- W2Mo (P-3m1): PET-MAD-S 1.6 (machine-learned potential) (remark: without LO-TO splitting) highest zone-center phonon 202 cm⁻¹
- IrCo2NiGe4 (P4/mmm): PET-OMat-S (machine-learned potential) (remark: without LO-TO splitting) highest zone-center phonon 223 cm⁻¹
- 2H-AlP, ε = +2% along [1-100], all other strain components zero: GGA-PBEsol (remark: without LO-TO splitting) highest zone-center phonon 422 cm⁻¹
- WO2 (P42/mnm), constrained to the SnO2 lattice: GGA-PBEsol (remark: without LO-TO splitting) highest zone-center phonon 582 cm⁻¹
- GeSi5N8 (Pm), uniaxial strain ε = -1.5% along [010]: PET-MAD-S 1.6 (machine-learned potential) (remark: without LO-TO splitting) highest zone-center phonon 1052 cm⁻¹
- C (Fd-3m), +1.5% biaxial strain in the (001) plane: r²SCAN+D3(BJ)-ATM (remark: without LO-TO splitting) highest zone-center phonon 1304 cm⁻¹; vs observed: unstrained C (diamond, Fd-3m): highest zone-centre phonon 1332 cm⁻¹ (single crystal, Raman)
- MnCl2, sheet: LDA+U (remark: without LO-TO splitting) highest zone-center phonon 295 cm⁻¹
- Ga2TeSe (R3m): PBE+D3(BJ) (remark: without LO-TO splitting) highest zone-center phonon 288 cm⁻¹